First-principles data

formula; space group; system; theory; remark; result
the aqueous cleavage of the Ta-O bond of TaO(OH)2-OTaO(OH)2 (a cluster model of Ta2O5) by two HF; -; 3 further explicit waters, etchant at 1 mol/L, its parts already together, a path on which the metal first binds the new group; ωB97M-V/SMD//B3LYP-D4; "this method missed its lab check; the metal has fewer neighbors than in many solids, so may react far more easily than its film; the metal may hold too few waters; ωB97M-V's barriers on metals are below measured ones; forms with a further bridge, which can be much lower, were left out"; "free energy of activation ΔG_act (25 °C, max. rise from reactants or any prior minimum) 73.3 kJ/mol; log10 of the Eyring rate constant per bond (s⁻¹) at 25 °C and 1 M preassociated etchant 0.0"
SO2 adsorbed on Si(111), with one H on each top Si atom; -; coverage 0.87 per nm², intact; r2SCAN+rVV10; not checked against measurements; electronic adsorption energy ΔE_ads, exothermic negative -0.18 eV
the gas-phase ligand exchange SiF4 + Zn(C2H5)2 → SiF3CH2CH3 + Zn(C2H5)F; -; -; ωB97M-V//ωB97X-D3(BJ); -; "Eckart tunneling correction factor for the highest transition state at 100 °C 1; Eckart tunneling correction factor for the highest transition state at 200 °C 1; Eckart tunneling correction factor for the highest transition state at 300 °C 1; Eckart tunneling correction factor for the highest transition state at 400 °C 1"
crystalline Zr(NO3)4; -; molecular crystal, space group P21/c, 4 formula units per primitive cell, hypothetical packing copied from the Ti analogue; rev-vdW-DF2; this method missed its lab check on differences between like compounds; Δ_subE_ZPE -4.0 kJ/mol
Tc + Pb system (two neutral atoms in free space); -; lowest electronic state found, spin-unrestricted; scalar-relativistic r2SCAN; -; "S² expectation value at an internuclear distance of 0.4 Å 3.76; S² expectation value at an internuclear distance of 0.45 Å 3.76; S² expectation value at an internuclear distance of 0.5 Å 0.75; S² expectation value at an internuclear distance of 0.6 Å 0.75; S² expectation value at an internuclear distance of 0.7 Å 0.75; S² expectation value at an internuclear distance of 0.8 Å 0.76"
an isolated pair of neutral H and Ta atoms; -; lowest electronic state found, relative to the separate atoms; scalar-relativistic Hartree-Fock; not checked against measurements; "interaction energy ΔE_int at 0.3 Å 491.3 eV; interaction energy ΔE_int at 0.35 Å 336.7 eV; interaction energy ΔE_int at 0.4 Å 239.3 eV"
amorphous Si2N2O with one added Co atom; -; charge 0, mean over cells; DD-PBE0 on r2SCAN geometries; "not checked against measurements; a learned potential made the glass; charge or spin leaves the guest in some cells; an electronic state is unsure; the guest binds to a flaw of the glass in some cells"; diffusion barrier for 10 Å of travel starting at the global-minimum site 2.33 eV
amorphous HfO2 capacitor with TiN(001) electrodes and 5.2 excess O atoms per nm²; -; "interstitial O (4.3 Å into the amorphous HfO2 from the electrode's outer plane; nearest its centre are O at 0.0 Å, Hf at 1.9 Å and Hf at 1.9 Å) in a stack"; PBEsol on r2SCAN geometries; "atoms' shifts narrowly missed their lab check; one small model of the interface; the stack has a lower, rebuilt form; includes a wider rearrangement of the stack; atoms move off their sites"; "defect-induced O 1s XPS binding energy shift in the initial-state approximation for an atom located 3.0 Å from the center of the defect, ranked 3rd of the 3 types there in descending order of value -0.19 eV; initial-state contribution to the defect-induced O 1s binding-energy shift ΔEB of an individual atom 3.0 Å from the defect center (algebraically 2nd highest of 3 distinct shifts at that distance) -0.13 eV; defect-induced initial-state O 1s binding-energy shift for one atom 3.0 Å from the defect center (highest value among 3 site types at that distance) -0.05 eV; initial-state O 1s binding energy shift due to the defect, for a single atom 3.1 Å from the defect centre -0.13 eV; initial-state O 1s binding energy shift due to the defect, for a single atom 3.2 Å from the defect centre 0.03 eV; defect-induced O 1s BE shift without final-state effects (mean of 2 atoms 3.4 Å from the defect center) -0.07 eV"
amorphous SiOCN with 11% H (modelled as Si40O40N18C10H14); -; one Ar atom, at one cell's bottleneck, in a ring of 11 Si, 2 C, 2 N and 7 O atoms, centred 2.28 Å from the nearest atom of the undisturbed glass, closest contact Ar to H 2.42 Å, at the transition state; r2SCAN+rVV10; the glass is a bond-switching model; "atoms-in-molecules (AIM) charge on argon 0.00 e; greatest distance moved by any atom of the glass 0.20 Å; distortion energy of the glass matrix 0.10 eV"
Al + As system (two neutral atoms in free space); -; lowest electronic state found, relative to the separate atoms; scalar-relativistic LDA; not checked against measurements; "interaction energy ΔE_int at 1.8 Å -0.847 eV; interaction energy ΔE_int at 2 Å -2.212 eV; interaction energy ΔE_int at 2.2 Å -2.833 eV"
gaseous Ru(NMe2)2; -; name: bis(dimethylamido)ruthenium; ωB97M-V//ωB97X-D3(BJ); the singlet is spin-contaminated, so the true gap is probably about twice this; Eel(S = 0) − Eel(S = 1) 0.19 eV
bilayer of H-WSTe (Te-W-S from the bottom) on WSe2 in AbA AbA stacking; -; sites lettered from the bottom, anions in capitals, strained to a common lattice; LDA; not checked against measurements; "energy measured from that of the AbA BcB registry 60.98 meV per unit cell; interlayer spacing d (between the facing atomic planes) 3.987 Å; Δφ (electrostatic potential in vacuum, above minus below) -1301.5 mV"
aqueous cleavage of the Si-H bond of Si(SiH3)3-H (a cluster model of silicon) by water (helped by F⁻); -; 3 further explicit waters, etchant at 1 mol/L, associative path; r2SCAN-D4/SMD//B3LYP-D4; this method missed its lab check; "free energy of activation ΔG_act (25 °C, max. rise from reactants or any prior minimum) 132.9 kJ/mol; log10 of the Eyring rate constant per bond (s⁻¹) at 25 °C and 1 M etchant -10.5"
Ba7Al13; P-3m1; r2SCAN structure; r2SCAN + Boltzmann transport with a constant mean free path; not checked against measurements; "transverse ordinary magnetoresistance Δρ/ρ0 (three-axis mean, B × mean free path = 100 T·nm) 2.1 %; transverse ordinary magnetoresistance Δρ/ρ0 (three-axis mean, B × mean free path = 1000 T·nm) 81 %; relative resistivity change from orbital motion in a longitudinal magnetic field, averaged over three axes at Bℓ = 100 T nm 0.59 %; relative resistivity change from orbital motion in a longitudinal magnetic field, averaged over three axes at Bℓ = 1000 T nm 7.8 %"
Si(100)-(2×1), with one H on each dimer atom versus amorphous SiO2 with 4.1 OH per nm²; -; initial uptake of bis(cyclopentadienyl)ruthenium with no inhibitor, precursor at 10 Pa; transition-state theory on optB88-vdW//r2SCAN+rVV10 (no better than guessing on published processes); "r2SCAN+rVV10 missed its lab check on sticking probabilities; first steps on ideal surfaces, not a film's selectivity; one patch of a glass that a learned potential made; the slab has a lower form; this approach missed its lab check on selectivity"; "log10 uptake rate ratio (H-terminated Si/SiO2) at 150 °C -4.2; log10 uptake rate ratio (H-terminated Si/SiO2) at 250 °C -3.4; log10 uptake rate ratio (H-terminated Si/SiO2) at 350 °C -3.1"
an extra Mo atom in organosilicate glass (SiCOH) with CH2 as a quarter of its bridges; -; charge +2, Fermi level at mid-gap, mean over cells' lowest sites; DD-PBE0 on r2SCAN geometries; "not checked against measurements; the glass is a bond-switching model"; E_sol (ref. free Mo atom) -0.02 eV
alpha-quartz SiO2; -; boron-carbon pair (B_Si–C_O), charge -1, spin 1, about C1 symmetry, nucleus: O with 1 B at 1.47 Å and 1 Si at 1.58 Å, 2.53 Å from the atom with the most spin; r2SCAN on HSE06 geometries; in a test radical the isotropic part was over 25% off the all-electron value; "¹⁷O hyperfine coupling (Axx + Ayy + Azz)/3 -2.36 MHz; b(¹⁷O) in A∥ = a + 2b -2.27 MHz"
the gas-phase dissociative ionization e⁻ + CrOBr2 → CrOBr + Br⁺ + 2 e⁻; -; -; B2GP-PLYP-D3(BJ)//ωB97X-D3(BJ); "not checked against measurements; spin-contaminated"; thermochemical threshold at 0 K 15.20 eV
Zn-Si codoped zincblende GaN with 16.7% and 16.7% of the cations replaced, respectively; -; stress-free, one quasi-random Ga32Zn8Si8N48 cell; HSE06 on r2SCAN+rVV10 geometries; this method missed its lab check; calculated energy band gap (counting any defect levels) 2.9 eV
decomposition of adsorbed CH2OH to adsorbed CH2 and adsorbed OH on the Ir(211) surface; -; -; RPBE//rev-vdW-DF2; -; activation energy (Ea) relative to the adsorbed reactant state 0.45 eV
monoclinic ZrO2; P21/c; Ni on Zr's site, in its lowest form at each charge; r²SCAN; "the supercell may bias an open shell's anisotropy; not checked against measurements"; "lowest of the three principal elastic dipole components, charge -2, Fermi level pinned to the VBM (positive = lattice dilation) -5.0 eV; median eigenvalue of Pij for q = -2 and EF = Ev (positive = lattice expansion) -0.4 eV; highest principal component of the elastic dipole tensor, P_max (charge state -2, Fermi level at the valence band maximum, positive for expansion of the host) 6.9 eV"
Ti; P63/mmc; Zr substituting for Ti at the I2 intrinsic stacking fault on (0001); PBEsol on r2SCAN geometries; not checked against measurements; segregation energy at the site closest to the fault plane (negative = bound) -0.109 eV
Ne + Tl system (two neutral atoms in free space); -; lowest electronic state found, positive if the Tl end is positive; scalar-relativistic r2SCAN; -; "dipole at 0.25 Å internuclear separation -3.52 D; dipole at 0.3 Å internuclear separation -2.12 D; dipole at 0.35 Å internuclear separation -0.47 D; dipole at 0.4 Å internuclear separation -0.70 D; dipole at 0.45 Å internuclear separation 0.19 D; dipole at 0.5 Å internuclear separation 1.37 D"
H2S adsorbed on a β-Si3N4(10-10) surface terminated with 4.5 NH2 nm⁻² and 4.5 NH nm⁻²; -; coverage 0.76 per nm², intact; rev-vdW-DF2//r2SCAN+rVV10; not checked against measurements; electronic adsorption energy ΔE_ads, exothermic negative -0.44 eV
amorphous In-Ga-Zn-O (In:Ga:Zn = 4:2:3); -; "O atom (bonded to 2 In and 1 Zn; 3.82 Å from the defect) at interstitial H (charge +1; as a hydroxyl; nearest metals Zn at 2.5 Å, In at 2.6 Å, Ga at 2.6 Å, In at 3.3 Å and Ga at 3.4 Å)"; HSE06 on r2SCAN geometries; "such values missed their lab check; a learned potential made the glass; includes a lasting rearrangement of the glass"; ¹⁷O quadrupole coupling constant (C_Q) -3.72 MHz
amorphous In-Ga-Zn-O (In:Ga:Zn = 1:3:6); -; O atom (bonded to 1 Ga and 2 Zn at 1.81 to 1.97 Å), defect-free, quenched sample 3; HSE06 on r2SCAN geometries; "such values missed their lab check; a learned potential made the glass"; ¹⁷O quadrupole coupling constant (C_Q) 5.51 MHz
amorphous InGaZnO4 quenched at 270 K/ps; -; "In atom (bonded to 6 O; 3.95 Å from the defect) at interstitial H (charge -1; as a hydroxyl; nearest metals Ga at 2.5 Å, Ga at 2.6 Å, Zn at 2.6 Å, In at 2.7 Å and Ga at 2.8 Å)"; LAK on r2SCAN geometries; "such values missed their lab check, which had only other elements; a learned potential made the glass; it may ionize in a larger cell; metals trap two of the electrons, and in HSE06 such forms are almost never as stable as charge +1; includes a lasting rearrangement of the glass"; ¹¹⁵In quadrupole coupling C_Q (eQV_zz/h) 181 MHz
4H-SiC; P63mc; carbon self-interstitial (C_i), 4H polytype, charge +2, Cs symmetry, local vibrational mode: the 2nd highest of 2, an asymmetric Si-C-Si stretch, in a phonon gap; r²SCAN; its lab check passed, but had no case like this; "ν_harm 701 cm^-1; ω_harm (¹²C → ¹³C at the defect's C) 689 cm^-1"
aqueous [Zn(C3H6NO2)(H2O)4]⁺; -; "octahedral, singlet, ligand bound by 1 amine N and 1 carboxyl O; ligand, in any protonation state: β-alaninate"; ωB97M-V/SMD//B3LYP-D4 with 12 explicit outer waters; -; total intrinsic atomic orbital (IAO) charge on the outer waters 0.24 e
bare (110) face of tungsten; -; "reaction [C5H4N]* + Mo(PhEt)2 → [C5H4N]Mo(PhEt)* + PhEt (Mo(PhEt)2 = bis(ethylbenzene)molybdenum) at a full inhibitor layer of pyridine (bound by pyridine → C5H4N* + ½ H2; 4.7 per nm²), 1.48 nm² cell"; rev-vdW-DF2//r2SCAN+rVV10; "not checked against measurements; from a constrained structure, not a true saddle"; activation barrier from the adsorbed state 5.08 eV
gas-phase oxidative addition of N2H4 to PtCl2(CO) to form Pt(NH2)2Cl2(CO); -; -; CCSD(T)//ωB97X-D3(BJ); "the same calculation in ωB97M-V missed its lab check on activation energies; spin-contaminated; its basis overbinds saddles with such heavy atoms, so the barrier is probably too low"; activation enthalpy ΔH‡ at 298 K for the singlet pathway from isolated reactants 20.2 kJ/mol
Sc + Bi system (two neutral atoms in free space); -; lowest electronic state found, relative to the separate atoms; scalar-relativistic CCSD(T); "not checked against measurements; lacks spin-orbit coupling, which matters here"; "interaction energy ΔE_int at 1.8 Å 8.687 eV; interaction energy ΔE_int at 2 Å 2.712 eV; interaction energy ΔE_int at 2.2 Å -0.106 eV; interaction energy ΔE_int at 2.4 Å -1.202 eV"